tetragonal TaVO₄ (#109), Zr_Ta center, 1 out of 6 by DFT (r2SCAN) -> length of lattice vector a 6.612 Å, length of lattice vector c 6.072 Å, mean distance between the dopant and its 6 nearest neighbours 2.091 Å, per-atom volume change ΔV/V_0 0.223 %
tetragonal Zn₈V (#139) by DFT (r2SCAN) -> length of lattice vector a 8.114 Å, length of lattice vector c 3.850 Å, ρ_calc 7.520 g/cm^3, mean nearest-neighbour distance 2.677 Å, mean separation ⟨d⟩ between zinc and its 12 closest neighbors 2.708 Å
monoclinic Ga₂Ge₂O₇ (#12), Nb_Ge center, 1 out of 6 by DFT (r2SCAN) -> length of lattice vector a 6.464 Å, b-axis lattice constant 8.241 Å, length of lattice vector c 5.100 Å, mean distance between the dopant and its 4 nearest neighbours 1.865 Å, per-atom volume change ΔV/V_0 5.069 %
tetragonal CuKCs₄O₂Se (#123) by DFT (r2SCAN) -> length of lattice vector a 5.945 Å, length of lattice vector c 8.764 Å
tetragonal Al₉CuAgTi (#99), Cd_Al center (next to 8 Al, 2 Cu and 2 Ti), 1 out of 36 by DFT (r2SCAN) -> length of lattice vector a 3.928 Å, length of lattice vector c 12.23 Å, mean distance between the dopant and its 12 nearest neighbours 2.852 Å, per-atom volume change ΔV/V_0 0.727 %
rhombohedral VNb₂Ta₄C₇ (#160), Si_C center (site 6 of 7), Si doping level: 14.3% by DFT (r2SCAN) -> length of lattice vector a 3.127 Å, length of lattice vector c 58.08 Å, mean distance between the dopant and its 6 nearest neighbours 2.805 Å, per-atom volume change ΔV/V_0 7.819 %
orthorhombic SnSi₂Ge₃ (#36) by DFT (r2SCAN) -> length of lattice vector a 4.030 Å, b-axis lattice constant 21.08 Å, length of lattice vector c 6.651 Å, ρ_calc 4.616 g/cm^3, mean nearest-neighbour distance 2.431 Å, shortest distance between non-H atoms 2.376 Å
tetragonal In₃S₄ (#141), Ga_In center (6-fold site), 1 out of 12 by DFT (r2SCAN) -> length of lattice vector a 7.774 Å, length of lattice vector c 10.94 Å, mean distance between the dopant and its 6 nearest neighbours 2.566 Å, per-atom volume change ΔV/V_0 -1.893 %
trigonal Al₄Zr₈CN₃ (#164), P_N center (site 2 of 2), 1 out of 9 by DFT (r2SCAN) -> length of lattice vector a 3.293 Å, length of lattice vector c 28.89 Å, mean distance between the dopant and its 6 nearest neighbours 2.440 Å, per-atom volume change ΔV/V_0 1.921 %
tetragonal AuNiTaTi (#99), Co_Ni center, 1 out of 8 by DFT (r2SCAN) -> length of lattice vector a 3.190 Å, length of lattice vector c 6.059 Å, mean distance between the dopant and its 14 nearest neighbours 2.864 Å, per-atom volume change ΔV/V_0 -0.052 %
Ca5Ir3O12 (P-62m), Na substituting for Ir, 1 in 6 by DFT (r2SCAN) -> length of lattice vector a 9.417 Å, length of lattice vector c 3.228 Å, mean distance between the dopant and its 6 nearest neighbours 2.271 Å, per-atom volume change ΔV/V_0 1.260 %
TiCr2 (Fd-3m), In substituting for Ti, 1 in 8 by DFT (r2SCAN) -> length of lattice vector a 6.829 Å, mean distance between the dopant and its 16 nearest neighbours 2.886 Å, per-atom volume change ΔV/V_0 0.908 %
Zr2ZnN (R-3m), Hf substituting for Zr, 1 in 14 by DFT (r2SCAN) -> length of lattice vector a 3.274 Å, length of lattice vector c 20.71 Å, mean distance between the dopant and its 3 nearest neighbours 2.197 Å, per-atom volume change ΔV/V_0 -0.364 %
N2H3I3 (P21/m) by HSE06+D3 -> length of lattice vector a 6.247 Å, b-axis lattice constant 7.504 Å, length of lattice vector c 7.268 Å
monoclinic PdMnO₄ (#14), Cu_Pd center, 1 out of 6 by DFT (r2SCAN) -> length of lattice vector a 5.412 Å, b-axis lattice constant 4.361 Å, length of lattice vector c 5.398 Å, mean distance between the dopant and its 6 nearest neighbours 1.952 Å, per-atom volume change ΔV/V_0 -0.715 %
c-titanium(IV) sulfide by DFT (PBEsol) -> length of lattice vector a 9.618 Å
tetragonal BiSc₂O (#129) by DFT (r2SCAN) -> length of lattice vector a 4.223 Å, length of lattice vector c 8.411 Å
triclinic Cs₃Te₂Se₂ (#2) by DFT (PBEsol) -> length of lattice vector a 5.088 Å, b-axis lattice constant 6.416 Å, length of lattice vector c 9.906 Å, ρ_calc 4.311 g/cm^3, mean nearest-neighbour distance 2.999 Å, minimum interatomic distance 2.517 Å
Ba2MgTeO6 (Fm-3m), W substituting for Te, 1 in 4 by DFT (r2SCAN) -> length of lattice vector a 8.131 Å, mean distance between the dopant and its 6 nearest neighbours 1.934 Å, per-atom volume change ΔV/V_0 -0.228 %
monoclinic RbFrO₄ (#12) by DFT (r2SCAN) -> length of lattice vector a 7.817 Å, b-axis lattice constant 4.320 Å, length of lattice vector c 8.457 Å
monoclinic Ge₄Se₃Te (#11) by r²SCAN+rVV10 (remark: doubtful: two programs disagree under rev-vdW-DF2) -> length of lattice vector a 9.128 Å, b-axis lattice constant 3.891 Å
trigonal W₇V₂ (#164) by DFT (r2SCAN) -> length of lattice vector a 4.421 Å, length of lattice vector c 8.132 Å
monoclinic barium orthotitanate, Si_Ti center, 1 out of 4 by DFT (r2SCAN) -> length of lattice vector a 6.063 Å, b-axis lattice constant 7.641 Å, length of lattice vector c 11.86 Å, mean distance between the dopant and its 4 nearest neighbours 1.648 Å, per-atom volume change ΔV/V_0 -2.386 %
cubic Ir₃Cr (#221) by DFT (PBEsol) -> length of lattice vector a 3.777 Å [experimental value: a = 3.801 Å (α', ordered Cu3Au type)]
HfTi3O8 (Cm) by DFT (r2SCAN) -> length of lattice vector a 10.55 Å, b-axis lattice constant 3.844 Å, length of lattice vector c 7.649 Å
orthorhombic Ga₂GeO₅ (#58), S_O center (site 2 of 4), 1 out of 20 by hybrid DFT (HSE06) -> length of lattice vector a 8.438 Å, b-axis lattice constant 8.245 Å, length of lattice vector c 5.780 Å, mean distance between the dopant and its 3 nearest neighbours 2.296 Å, per-atom volume change ΔV/V_0 1.920 %
Ru5Co2 (R-3m) by DFT (PBEsol) -> length of lattice vector a 2.635 Å, length of lattice vector c 44.30 Å, ρ_calc 11.66 g/cm^3, mean nearest-neighbour distance 2.561 Å, minimum interatomic distance 2.429 Å
rhombohedral NiPtHf₂Si₂ (#160), Au_Pt center, 1 out of 4 by DFT (r2SCAN) -> length of lattice vector a 4.191 Å, length of lattice vector c 20.58 Å, mean distance between the dopant and its 8 nearest neighbours 2.649 Å, per-atom volume change ΔV/V_0 0.513 %
monoclinic La₄SiAs₂Se (#10), Bi_Si center, 1 out of 4 by DFT (r2SCAN) -> length of lattice vector a 7.625 Å, b-axis lattice constant 4.401 Å, length of lattice vector c 7.618 Å, mean distance between the dopant and its 6 nearest neighbours 3.220 Å, per-atom volume change ΔV/V_0 1.371 %
monoclinic Zn₂HgSeTe₂ (#8), I_Te center (site 3 of 4), I doping level: 12.5% by DFT (r2SCAN) -> length of lattice vector a 22.56 Å, b-axis lattice constant 4.339 Å, length of lattice vector c 7.642 Å, mean distance between the dopant and its 4 nearest neighbours 2.995 Å, per-atom volume change ΔV/V_0 2.461 %
triclinic Ga₂MnS₂Se₂ (#1), In_Ga center (site 2 of 2), 1 out of 10 by DFT (r2SCAN) -> length of lattice vector a 5.596 Å, b-axis lattice constant 5.628 Å, length of lattice vector c 6.578 Å, mean distance between the dopant and its 4 nearest neighbours 2.530 Å, per-atom volume change ΔV/V_0 1.579 %
orthorhombic GeSbTe (#52) by r²SCAN+D3(BJ) -> length of lattice vector a 5.556 Å, b-axis lattice constant 11.08 Å, length of lattice vector c 12.66 Å, ρ_calc 5.486 g/cm^3, mean nearest-neighbour distance 2.610 Å, mean spacing of neighbouring layers 6.332 Å